Simulation summary

## Cu2CdGeTeSe3 (space group Cm), (110) surface, ending in half a plane of Cd over Se, from the bulk band edges
r2SCAN+rVV10 results
ionization energy: 5.0 eV

## ordered Mg0.2Cd0.8Te (space group I-4m2, #119), (001) slab, half a layer of Cd termination above Te, Cd, Te, Cd, Te and Cd, from the bulk band edges
r2SCAN+rVV10 results
ionization energy: 5.4 eV

## Sb6O7(SO4)2 (space group Ccc2, #37), (100) slab, O termination above O, S, SbO, O, O, O, Sb, Sb and O, from the bulk band edges
r²SCAN results
ionization energy: 8.3 eV

## ordered Ba0.5Ca0.5O2 (space group P-1, #2), (001) slab, half a layer of O termination above CaO2, from the bulk band edges
r²SCAN results
ionization energy: 4.5 eV